Calculated properties

Calculations on a Zn atom (bonded to 4 O at 1.93 to 2.05 Å) in amorphous-phase InGaZnO4 (defect-free, melt-quenched sample 7) with r2SCAN with semicore states (remark: such values missed their lab check; a learned potential made the glass) yield an electric quadrupole interaction constant C_Q(⁶⁷Zn) of 30.0 MHz.
Calculations on a Zn atom (bonded to 4 O; 3.13 Å from the defect) at an O vacancy (charge +2; the missing O was bonded to 3 In; nearest metals In at 2.2 Å, In at 2.9 Å, In at 3.0 Å, Zn at 3.1 Å and Ga at 3.6 Å) in amorphous indium gallium zinc oxide with an atomic ratio of In:Ga:Zn = 2:1:2 with HSE06 on r2SCAN geometries (remark: such values missed their lab check; a learned potential made the glass) yield an electric quadrupole interaction constant C_Q(⁶⁷Zn) of -41.9 MHz.
Calculations on a Zn atom (with a share of the trapped electrons; neighbours O at 1.85, 1.89 and 2.04 Å; nearest metal Zn at 2.61 Å; 1.92 Å from the defect) at an O vacancy (charge 0; the missing O was bonded to 1 In and 3 Zn; nearest metals Zn at 1.7 Å, In at 1.9 Å, Zn at 1.9 Å, Zn at 2.2 Å and Zn at 3.0 Å) in amorphous In-Zn-O with In:Zn = 1:3 with LAK on r2SCAN geometries (remark: such values missed their lab check; a learned potential made the glass; it may ionize in a larger cell; the sign means little, as η is near 1) yield an electric quadrupole interaction constant C_Q(⁶⁷Zn) of 38.3 MHz and an electric-field-gradient (EFG) asymmetry η of 0.99.
Calculations on a Zn atom (bonded to 4 O; 3.43 Å from the defect) at interstitial H (charge -1; as H on metal; nearest metals Zn at 1.7 Å, In at 1.9 Å, Zn at 2.7 Å, Ga at 2.9 Å and Zn at 3.4 Å) in amorphous indium gallium zinc oxide with an atomic ratio of In:Ga:Zn = 1:1:2 with HSE06 on r2SCAN geometries (remark: such values missed their lab check; a learned potential made the glass; usually not the lowest form at this charge; includes a lasting rearrangement of the glass) yield an electric quadrupole interaction constant C_Q(⁶⁷Zn) of 20.9 MHz.
With LAK on r2SCAN geometries, we obtain for a Zn atom (bonded to 4 O and 1 H; to 4 O without the defect; 1.77 Å from the defect) at an O vacancy holding one H (charge -1; as H on metal; the missing O was bonded to 2 Ga and 1 Zn; nearest metals Ga at 1.7 Å, Zn at 1.8 Å, Ga at 2.5 Å, Zn at 3.1 Å and Zn at 3.3 Å) in amorphous Ga-Zn-O with Ga:Zn = 1:5 (remark: such values missed their lab check; a learned potential made the glass; metals trap two of the electrons, and in HSE06 such forms are almost never as stable as charge +1) an electric quadrupole interaction constant C_Q(⁶⁷Zn) of 20.7 MHz.
Calculations on a Zn atom (bonded to 4 O; 3.84 Å from the defect) at an O vacancy holding two H (charge 0; as two H on metals; the missing O was bonded to 2 In and 1 Ga; nearest metals Ga at 1.8 Å, In at 2.1 Å, Zn at 3.0 Å, In at 3.2 Å and Zn at 3.4 Å) in amorphous In-Ga-Zn oxide (In:Ga:Zn = 5:1:6) with DFT-r2SCAN (remark: such values missed their lab check; a learned potential made the glass; includes a lasting rearrangement of the glass; the sign means little, as η is near 1) yield an electric quadrupole interaction constant C_Q(⁶⁷Zn) of 13.9 MHz and an electric-field-gradient (EFG) asymmetry η of 0.90.
Calculations on a Zn atom (bonded to 4 O; 3.13 Å from the defect) at interstitial H (charge -1; as H on metal; nearest metals Zn at 1.7 Å, Zn at 1.7 Å, Zn at 2.8 Å, Ga at 2.8 Å and Zn at 3.1 Å) in amorphous Ga-Zn-O with Ga:Zn = 1:2 with LAK on r2SCAN geometries (remark: such values missed their lab check; a learned potential made the glass; usually not the lowest form at this charge) yield an electric quadrupole interaction constant C_Q(⁶⁷Zn) of 31.5 MHz.
Calculations on a Zn atom (bonded to 3 O; to 4 O without the defect; 1.94 Å from the defect) at an O vacancy (charge 0; the missing O was bonded to 4 Zn; nearest metals Zn at 1.7 Å, Zn at 1.9 Å, Zn at 1.9 Å, Zn at 3.0 Å and In at 3.4 Å) in amorphous indium gallium zinc oxide with an atomic ratio of In:Ga:Zn = 1:1:4 with LAK on r2SCAN geometries (remark: such values missed their lab check; a learned potential made the glass; the sign means little, as η is near 1) yield an electric quadrupole interaction constant C_Q(⁶⁷Zn) of 18.8 MHz.
Calculations on a Zn atom (bonded to 5 O; 2.45 Å from the defect) at interstitial H (charge +1; as a hydroxyl; nearest metals Zn at 2.5 Å, Zn at 2.5 Å, Zn at 2.5 Å, In at 2.6 Å and Zn at 3.1 Å) in amorphous indium gallium zinc oxide with an atomic ratio of In:Ga:Zn = 1:3:6 with LAK on r2SCAN geometries (remark: such values missed their lab check; a learned potential made the glass) yield an electric quadrupole interaction constant C_Q(⁶⁷Zn) of 12.5 MHz.
Calculations on a Zn atom (neighbours O at 1.96, 2.00 and 2.01 Å; H at 1.70 Å; nearest metal Zn at 2.87 Å; 1.7 Å from the defect) at an O vacancy holding one H (charge +1; as H on metal; the missing O was bonded to 1 In and 4 Zn; nearest metals Zn at 1.8 Å, Zn at 2.2 Å, In at 2.2 Å, Zn at 2.6 Å and Zn at 2.7 Å) in amorphous In-Zn oxide (In:Zn = 1:5) with HSE06 on r2SCAN geometries (remark: such values missed their lab check; a learned potential made the glass) yield an electric quadrupole interaction constant C_Q(⁶⁷Zn) of -14.9 MHz and an electric-field-gradient (EFG) asymmetry η of 0.66.
With LAK on r2SCAN geometries, we obtain for a Zn atom (bonded to 4 O; to 5 O without the defect; 2.31 Å from the defect) at an O vacancy holding one H (charge -1; as H on metal; the missing O was bonded to 3 In and 1 Zn; nearest metals In at 2.2 Å, In at 2.2 Å, Zn at 2.3 Å, In at 2.3 Å and Ga at 3.2 Å) in amorphous indium gallium zinc oxide with an atomic ratio of In:Ga:Zn = 4:2:3 (remark: such values missed their lab check; a learned potential made the glass; it may ionize in a larger cell; metals trap two of the electrons, and in HSE06 such forms are almost never as stable as charge +1) an electric quadrupole interaction constant C_Q(⁶⁷Zn) of -22.3 MHz.
Calculations on a Zn atom (bonded to 4 O; 3.93 Å from the defect) at interstitial H (charge -1; as a hydroxyl; nearest metals Zn at 2.5 Å, In at 2.6 Å, In at 2.7 Å, Zn at 2.8 Å and In at 2.8 Å) in amorphous In-Zn oxide (In:Zn = 1:1) with LAK on r2SCAN geometries (remark: such values missed their lab check; a learned potential made the glass; it may ionize in a larger cell; metals trap two of the electrons, and in HSE06 such forms are almost never as stable as charge +1; includes a lasting rearrangement of the glass) yield an electric quadrupole interaction constant C_Q(⁶⁷Zn) of 24.0 MHz.